First-principles data

With optB88-vdW//rev-vdW-DF2, we obtain for the loss of one H atom from adsorbed Ir(CH₂CHCH₂)(CO)₃ to the Ir(211) surface, leaving Ir(CH₂CHCH)(CO)₃* and H*, at a NH precoverage of 7.7 per nm² (in-plane cell area 1.82 nm²) (remark: the same calculation in rev-vdW-DF2 missed its lab check on clean surfaces' barriers; an adsorbed state may be short-lived; it may split as it lands; the barrier may be far too high, as the path may not begin at the reactant's lowest pose; the barrier may be far too high, as the top wasn't joined to the reactant; no saddle, as the path falls straight to the products; further bonds break past the saddle) an energy of the highest point on the proposed path relative to the adsorbed reactant of 1.22 eV.
With optB88-vdW//rev-vdW-DF2, we obtain for bond scission in Mo(HBr)NBr₃* to give MoNBr₃* and HBr* on a β-Mo₂N(001) slab terminated by Mo and N atoms (remark: the same calculation in rev-vdW-DF2 missed its lab check; the program warned about an electronic state; no saddle was found on the path) an energy of the highest point on the proposed path relative to the adsorbed reactant of 0.36 eV.
Calculations on dissociation of adsorbed Mo(PF₃)₂ into adsorbed Mo(PF₃) and PF₃ on the (110) surface of tetragonal MoSi₂, Mo/Si-terminated with RPBE//rev-vdW-DF2 (remark: a ligand is bound by another atom than usual; no saddle was found on the path) yield an energy of the highest point on the proposed path relative to the adsorbed reactant of 0.08 eV.
With rev-vdW-DF2, we obtain for the reaction SiH3Cl* → SiH3* + Cl* on Si-terminated TaSi2(10-12) precovered with 7.9 CH3O per nm² (1.53 nm² cell) (remark: this method missed its lab check on clean surfaces' barriers; the surface itself rearranges; an adsorbed state may be short-lived; it may split as it lands; the layer has a lower arrangement that the search missed; the search may have missed a lower arrangement of the layer; may include a further rebuilding of the surface; no saddle, and the path may rise further) an energy of the highest point on the proposed path relative to the adsorbed reactant of 0.37 eV.
With RPBE//rev-vdW-DF2, we obtain for Ta(HCl)NCl₄* dissociation into TaNCl₄* + HCl* on the nitrogen-terminated (10-11) surface of ε-TaN (remark: no saddle, as the path falls straight to the products; a reactant or product has no intact minimum; further bonds break past the saddle; the top lies below the separated reactants or products) an energy of the highest point on the proposed path relative to the adsorbed reactant of -0.11 eV.
Calculations on Al–Cl bond cleavage in Al(CH₃CH(CH₂)CH₃)3Cl* to give Al(CH₃CH(CH₂)CH₃)3* and Cl* on the Al-terminated (10-11) surface of Ni₂Al₃ with RPBE//rev-vdW-DF2 (remark: no saddle was found on the path) yield an energy of the highest point on the proposed path relative to the adsorbed reactant of 0.16 eV.
With RPBE//rev-vdW-DF2, we obtain for cleavage of Si₂Cl₆* to 2 SiCl₃* on Si-terminated Mo₃Si(110) at 3.0 N(CH₃)₂ nm⁻² precoverage (in-plane cell area 1.35 nm²) (remark: the layer rearranges into a higher form than its reference, and a lower one may exist; no saddle was found on the path; the reactant is unbound in this method, so this means little) an energy of the highest point on the proposed path relative to the adsorbed reactant of 3.22 eV.
With r²SCAN+rVV10//rev-vdW-DF2, we obtain for Si₂H₆(ads) → SiH₃SiH₂(ads) + H(ads) on Rh(111) with 1.3 nm⁻² of preadsorbed hexafluoroacetylacetonate (1.57 nm² cell, hfac: hexafluoroacetylacetonate) (remark: the same calculation in rev-vdW-DF2 missed its lab check on clean surfaces' barriers; it may split as it lands; no saddle was found on the path; the slab's lower magnetic state isn't used; further bonds break past the saddle) an energy of the highest point on the proposed path relative to the adsorbed reactant of 0.01 eV.